DFT results

amorphous In-Ga oxide (In:Ga = 1:2), Ga atom (bonded to 5 O; to 4 O without the defect; 3.19 Å from the defect) at an O vacancy holding two H (charge +2; as one H on metal and a hydroxyl; the missing O was bonded to 3 Ga; nearest metals Ga at 1.8 Å, Ga at 2.3 Å, Ga at 2.7 Å, Ga at 3.0 Å and Ga at 3.0 Å) by HSE06 on r²SCAN geometries (remark: such values missed their lab check; a learned potential made the glass) -> ⁷¹Ga quadrupolar coupling constant C_Q 19.5 MHz
a-In-Ga-O (cation ratio In:Ga = 1:5), Ga atom (bonded to 4 O; 3.27 Å from the defect) at interstitial H (charge -1; as H on metal; nearest metals Ga at 1.6 Å, In at 2.3 Å, Ga at 3.0 Å, In at 3.1 Å and Ga at 3.2 Å) by LAK on r²SCAN geometries (remark: such values missed their lab check; a learned potential made the glass; usually not the lowest form at this charge; the sign means little, as η is near 1) -> ⁷¹Ga quadrupolar coupling constant C_Q 13.3 MHz
a-Ga-Zn-O (cation ratio Ga:Zn = 1:5), Ga atom (bonded to 4 O; 3.49 Å from the defect) at interstitial H (charge -1; as H on metal; nearest metals Zn at 1.6 Å, Zn at 1.7 Å, Zn at 3.1 Å, Zn at 3.5 Å and Ga at 3.5 Å) by r2SCAN meta-GGA (remark: such values missed their lab check; a learned potential made the glass; usually not the lowest form at this charge; includes a lasting rearrangement of the glass) -> ⁷¹Ga quadrupolar coupling constant C_Q -17.0 MHz, quadrupolar asymmetry parameter η$_{Q}$ 0.52
a-Ga-Zn-O (cation ratio Ga:Zn = 5:1), Ga atom (bonded to 4 O; 2.94 Å from the defect) at an O vacancy (charge +2; the missing O was bonded to 3 Ga; nearest metals Ga at 2.2 Å, Ga at 2.3 Å, Ga at 2.4 Å, Ga at 2.9 Å and Ga at 3.3 Å) by LAK on r²SCAN geometries (remark: such values missed their lab check; a learned potential made the glass) -> ⁷¹Ga quadrupolar coupling constant C_Q 14.5 MHz